Calculated properties

With PBE, we obtain for the (010) surface of Sc2InAlN4 in C2/m (7.9 Å film) a surface energy γ of 2.09 J m⁻².
Calculations on the (101) face of ordered Na2S0.5Se0.5 in P4/mmm, No. 123 (3.8 Å film) with PBE+D3(BJ) yield a valence band maximum below the vacuum level of 3.95 eV.
Calculations on an ultrathin sheet of BiSbTe3 in R3m, No. 160 (1 layer) with PBEsol+D3 (remark: doubtful: it includes the strain energy of another functional's geometry) yield a cleavage energy E_cl of 0.58 J m⁻².
Calculations on ordered Sn0.125Ge0.375Si0.5C in R3m, No. 160 with PET-MAD-S 1.6 (machine-learned potential) yield a second-order elastic constant C44 of 136.8 GPa, a maximum phonon frequency at Γ (simulation cell) of 835.3 1/cm and an energy relative to the composition-weighted average of SnSiC2 and GeSiC2 in their R3m forms of 19.30 meV per atom.
Calculations on an ultrathin sheet of 4H-stannic sulfide (4 layers) with r2SCAN+rVV10 yield an E_vac − E_CBM of 5.37 eV. Measurements on SnS2 (P-3m1) find an electron affinity of 4.16 eV (single crystal, 300 K, slight surface contamination, possible band bending, XPS and IPES).
With PET-OMat-S (machine-learned potential), we obtain for the (110) face of zinc monoselenide (9.8 Å film) a surface energy γ of 0.31 J m⁻². Measurements on the (110) surface of ZnSe (F-43m) find a surface energy of 0.6 J/m² ((110) face, fracture energy, fracture experiments).
With PET-OMAD-S (machine-learned potential), we obtain for the (11-20) surface of HfSiC2 in P3m1 (6.7 Å film) a surface energy γ of 1.51 J m⁻².
With SevenNet-l3i5 (machine-learned potential), we obtain for AuCuSn2 in Pnnm, No. 58 a formation energy per atom of -0.09 eV/atom.